{"compound": "Sn2GePb2", "space_group": "Imm2", "method": "PET-OMAD-S (machine-learned potential)", "ΔHf [eV atom⁻¹]": 0.17}
{"compound": "purple plague (Al₂Au)", "system": "uniaxial strain ε = -0.8% along [001]", "method": "PET-OMat-S (machine-learned potential)", "lowest optical phonon frequency at Γ (imaginary shown as negative) [cm⁻¹]": 200.3}
{"compound": "HfS₈Ti₂Zr", "space_group": "Pm", "system": "ε_biax = -2.4% in the (001) plane", "method": "PBE", "computed smallest direct gap [eV]": 0.391}
{"compound": "BeBiLi", "space_group": "P6₃/mmc", "method": "r2SCAN+D3(BJ)", "volume per atom [Å3/atom]": 20.6}
{"compound": "Ag2CoAl", "space_group": "Fm-3m", "method": "PBE", "volume per atom [Å3/atom]": 15.2}
{"compound": "O₃W", "space_group": "P4̄2₁m", "system": "(001) biaxial strain, ε∥ = +1.5%, ε⊥ = 0", "method": "PBE", "avg. NN distance rNN [Å]": 1.797, "shortest W–X distance (X in the first shell) [Å]": 1.786, "longest W–neighbour distance in the first coordination sphere [Å]": 2.158}
{"compound": "LuNaO₆Ti₂", "space_group": "Amm2", "method": "PBE", "volume per atom [Å3/atom]": 11.9}
{"compound": "Mo2ZrN3", "space_group": "P-3m1", "system": "-1% biaxial strain in the (0001) plane", "method": "PBE", "strain along the (0001) plane normal [%]": 0.704}
{"compound": "Ge3Si3N8", "space_group": "C2", "system": "+2.4% biaxial strain in the (010) plane", "method": "PBE", "remark": "doubtful", "hole effective mass mh* harmonically averaged over directions [m0]": 1.473, "strain energy per atom [meV atom⁻¹]": 11.85}
{"compound": "N₂TaV", "space_group": "P4/mmm", "system": "in the unit cell of TaNbN₂", "method": "LDA", "average electron speed at the Fermi level [10⁵ m/s]": 4.587}
{"compound": "fcc Pt", "system": "ε_biax = +2.4% in the (111) plane", "method": "GFN1-xTB (tight binding)", "strain energy per atom [meV atom⁻¹]": -4.984, "mean in-plane stress σ∥ (positive = tensile) [GPa]": 0.142}
{"compound": "CaNdO₆TaZn", "space_group": "F4̄3m", "method": "LAK", "remark": "doubtful: it includes the strain energy of another functional's geometry", "ΔHf [eV atom⁻¹]": -2.93}
{"compound": "CsCl-type LaZn", "space_group": "Pm3̄m", "system": "ε_biax = -3% in the (111) plane", "method": "r²SCAN", "lowest optical phonon frequency at Γ (imaginary shown as negative) [cm⁻¹]": 109.6}
{"compound": "C₃Si₂", "space_group": "I4̄m2", "system": "uniaxial strain ε = +1.2% along [001]", "method": "GFN1-xTB (tight binding)", "volume per atom [Å3/atom]": 10.1}
{"compound": "TaNbP2", "space_group": "P3m1", "method": "rSCAN", "remark": "doubtful: it includes the strain energy of another functional's geometry", "ΔHf [eV atom⁻¹]": -0.21}
{"compound": "Cl₈InTa", "space_group": "P2", "method": "PET-OMat-S+D3(BJ) (machine-learned potential)", "compression modulus [GPa]": 9}